DFT results

MgScInS$_4$ in Imma | GW (G₀W₀@r2SCAN) | calculated band gap 2.27 eV
AgBiS$_2$ in R-3m | HSE06 | calculated band gap 1.92 eV [experiment: AgBiS2 (cubic distorted rocksalt, Fm-3m): optical gap = 0.9 eV (bulk)]
Ca$_2$MgRuO$_6$ in C2/m | HSE06 | calculated band gap 0.63 eV
AcCr$_3$(BO$_3$)$_4$ in R32 | HSE06 | calculated band gap 4.88 eV
CrSnO$_2$ in R-3m | HSE06 | calculated band gap 0.00 eV
Sc$_6$As$_2$Te$_3$S in C2/m | r²SCAN | calculated band gap 0.00 eV
monoclinic K₂UI₂Cl₄ in #12 | HSE06 | calculated band gap 2.83 eV
C$_5$H$_5$BO$_4$ in P2$_1$/c | HSE06 | calculated band gap 3.50 eV